Computed values

r2SCAN gives the point defect La(Mg)^{×} in MgLa2YO in P4/mmm (calculated in a cell of 40 atoms) a mean outward NN displacement Δr around the defect of 0.010 Å and a maximum change in position of a host atom of 0.039 Å.
HISS predicts that Sr2Zn3Al4Si in P-4m2 has an electronic DOS in a window of about ±0.4 eV centered on the Fermi energy of 0.265 states/eV per atom.
r2SCAN predicts that a ScB4(100) slab in P4/mbm (3.5 Å thick layer) has an avg. NN distance rNN of 1.771 Å, a film thickness t from the outermost nuclear positions of 2.410 Å and a shortest interatomic distance of 1.518 Å.
r2SCAN+D3(BJ) gives the point defect Se(O) (2-fold site) in CuSO3 in C2/m (on 1 of 18 sublattice sites) an energy of substitution of 2.59 eV.
optPBE-vdW gives the point defect V(Zn)^{×} (9-fold site) in MgScZn3 in P21/m (supercell size: 40 atoms, reference: pure elements) (remark: doubtful: it includes the strain energy of another functional's geometry) an energy of formation of 1.05 eV.
HSE06 gives WAs in Pnma a theoretical band gap of 0.00 eV.
HISS gives a free-standing 2D crystal of HfZrS4 in C2/m (1L) a CBM depth below vacuum of 5.03 eV.
r2SCAN+D3(BJ)-ATM predicts that Na substituting for Al in chalcopyrite AgAlS2 in I-42d (1 in 8) (remark: doubtful: it includes the strain energy of another functional's geometry) has an energy of substitution of 3.36 eV.
LDA predicts that a Ti3FeIr2(101) slab in P4/mmm (14.0 Å thick layer) has a workfunction of 4.06 eV.
SevenNet-0 (machine-learned potential) predicts that Zn2PCl in I-42d has a formation energy from the elements of -0.52 eV atom⁻¹.
AK13 predicts that the point defect Co(W) in CaWO4 in C2/c (on 1 of 4 sublattice sites) has a net spin magnetisation per cell of 3 Bohr magnetons and a maximum atom-resolved spin moment of 1.556 Bohr magnetons.
r2SCAN predicts that Hf6FeAs2 in P-62m has a ν_VRH of 0.260, a longitudinal wave velocity of the polycrystalline aggregate of 4.491 km/s, an isotropic aggregate VS of 2.558 km/s and a θD from the mean sound velocity of 319.3 K.
HSE06 gives the point defect Sb(Os)^{×} in BaOs4Sb12 skutterudite (supercell size: 34 atoms, reference: pure elements) (remark: doubtful: it includes the strain energy of another functional's geometry) an energy of formation of 0.48 eV.
r2SCAN+SOC predicts that Ir3Ni in P-6m2 has an electronic DOS in a window of about ±0.2 eV centered on the Fermi energy of 1.306 states/eV per atom and a ⟨vF⟩ of 3.331 10⁵ m/s.
r2SCAN+SOC gives a MgIn3Sn2(010) slab in Cmmm (21.4 Å thick layer) a workfunction of 4.18 eV.
LDA predicts that a MgBeSe2(110) slab in I-42d (4.0 Å thick layer) has an ionization potential of 6.47 eV.